Computed values

Cu2Al3 (Immm), neutral copper vacancy defect, Al-rich environment, 35 atoms per supercell
functional: DFT (PBEsol)
formation energy E_f: 0.5 eV

ZrWO4 (Pc)
functional: PET-OMat-S (machine-learned potential)
V/N: 12 A^3/atom

MnFeCo2Ni4 (Pmm2)
functional: DFT (PBE)
electronic DOS in a window of about ±0.4 eV centered on the Fermi energy: 0.956 states/eV per atom
spin polarization P close to the Fermi level: -18.46 %
maximum atom-resolved spin moment: 3.119 Bohr magnetons

Y3BiCl12 (Im-3m)
functional: HSE06@PBE
theoretical bandgap energy: 4.9 eV

TiNbC2 (P4/mmm), (110) surface plane, 8.8 Å thick film
functional: DFT (PBEsol)
nearest-neighbor distance averaged over all atoms: 2.117 Å
film thickness measured between the outermost atomic centers: 6.667 Å
shortest nearest-neighbor distance: 2.042 Å

Nb2O5 (niobium pentoxide) (Pmmn), (010) surface plane, 12.9 Å thick film
functional: DFT (PBEsol)
surface energy σ: 0.7 J m⁻²

Ta2NbN3 (P-62m), (10-10) surface, 13.5 Å film
functional: DFT (PBEsol)
theoretical bandgap energy: 0.0 eV

SiSn (Amm2), (010) surface plane, 10.7 Å thick hydrogen-passivated film
functional: DFT (PBE)
distance between the slab's top and bottom atomic planes, not counting H: 8.751 Å
minimum interatomic distance excluding H atoms: 2.369 Å

TaMoSe4 (Cm), 2D form, 1L nanosheet
functional: PBE+D3(BJ)
vacuum work function: 5.4 eV

NiCu5 (P4/mmm)
functional: MACE-MPA-0 (machine-learned potential)
ΔE_f: 0.0 eV per atom

CoNiBr4 (P2/m), sheet, 2 layers
functional: rev-vdW-DF2
total magnetic moment per atom: 0.8 μ_B/atom

Hg2SSe (P-4m2), neutral Se-on-S antisite, 32-atom cell, from the pure elements
functional: r2SCAN meta-GGA
formation energy E_f: -0.1 eV

MnP-type nickel monosilicide
functional: vdW-DF-cx
electronic DOS in a window of about ±0.2 eV centered on the Fermi energy: 0.239 states/eV per atom

Sn3SSe5, 2D form
functional: r2SCAN meta-GGA
remark: doubtful
electron affinity χ: 5.2 eV

GaAlN2 (P3m1), substitutional lead impurity at the gallium site, 1/9 substitution
functional: RPBE
cell spin magnetic moment: 0.926 Bohr magnetons
maximum atom-resolved spin moment: 0.225 Bohr magnetons

Pb2ZrTiO6 (PZT 50/50) (P4/mmm)
functional: DFT (PBEsol)
crystal density: 8.238 g/cm³
nearest-neighbor distance averaged over all atoms: 2.147 Å
lattice parameter a: 5.680 Å
unit-cell parameter c: 4.058 Å
average distance from Pb to its 12 nearest neighbors: 2.850 Å

γ-TiCu (P4/nmm), (110) surface, 4.4 Å film
functional: DFT-LDA
theoretical bandgap energy: 0.0 eV

Zn5S2Se2Te (I-4m2)
functional: DFT (PBE)
theoretical bandgap energy: 1.0 eV

TlInV2O6 (R3)
functional: DFT (PBEsol)
V/N: 24 A^3/atom

beta-InGaO3, (100) surface plane, 19.1 Å thick film
functional: DFT (PBE)
theoretical bandgap energy: 1.8 eV
experiment: bulk InGaO3 (β-Ga2O3 type, C2/m): band gap = 3.3 eV (approximate)

Cs2LiSbI6 (Amm2)
functional: PET-OMat-S (machine-learned potential)
V/N: 47 A^3/atom

Mg3Zn2CdO6 (P31m), substitutional copper impurity at the zinc site, 1/6 substitution
functional: PBE+U
theoretical largest gap near E_F: 0.736 eV
theoretical highest occupied to lowest unoccupied eigenvalue gap: 0.000 eV

Y2AlPbSi2 (P-1)
functional: AM05
V/N: 21 A^3/atom

beta-silicon nitride, (0001) surface plane, 7.3 Å thick film
functional: DFT (PBEsol)
electron affinity χ: 3.8 eV
experiment: Si3N4 (amorphous): electron affinity = 2.1 eV